First-principles data

KLaO2 (R-3m), at 7.5 GPa by LDA -> calculated smallest valence-to-conduction band gap at the same k-point 3.232 eV
K2ThSnS4 (P2/m) by r2SCAN -> calculated smallest valence-to-conduction band gap at the same k-point 1.914 eV